DFT results

According to r²SCAN+rVV10, a (001)-oriented KCaBr3 surface [Pnma] (outermost layer 2 Br, subsurface Br) has a surface relaxation Δz of the outer Br atoms (relative to the slab center, outward positive) of -0.03 Å.
At the r²SCAN with HSE06 band edges level, Al replacing In (Al(In)) in bixbyite In2O3 (Wyckoff position 8a (0, 0, 0)) shows an unpaired electron number in the q = +2 state of 0.00, an unpaired electron number in the q = +1 state of 1 and an unpaired electron number in the q = 0 state of 0.00.